{"compound": "F-43m GaAs host with tin incorporated at 3.12% of the arsenic lattice positions (6.9×10²⁰ cm⁻³)", "system": "periodically repeated neutral dopants, lattice constants fixed at the undoped r2SCAN values, no SOC", "method": "HSE06 on r2SCAN geometries", "remark": "this method missed its lab check; the mass is rough, as the band is strongly mixed", "m*_opt (holes) [m_e]": 0.396, "unscreened plasma energy ħω_p [eV]": 1.55}
{"compound": "F-43m GaSb host with carbon incorporated at 3.12% of the antimony lattice positions (5.5×10²⁰ cm⁻³)", "system": "neutral dopants in a periodic supercell, lattice constants fixed at the undoped r2SCAN+rVV10 values, without SOC", "method": "LAK on r2SCAN geometries", "remark": "the same calculation in HSE06 missed its lab check", "m*_opt (holes) [m_e]": 0.335, "unscreened plasma energy ħω_p [eV]": 1.50}
{"compound": "2H-stacked MoSe₂ (P63/mmc) in which vanadium substitutes for 4.17% of the molybdenum atoms (impurity density 6.7×10²⁰ cm⁻³)", "system": "bulk layered host at its undoped r2SCAN+rVV10 lattice constants, regularly spaced neutral dopants, without spin-orbit effects", "method": "TASK on r2SCAN+rVV10 geometries", "remark": "the same calculation in HSE06 missed its lab check; the sampled k-points may miss some valleys", "m*_opt (holes) [m_e]": 1.06, "unscreened plasma energy ħω_p [eV]": 0.934}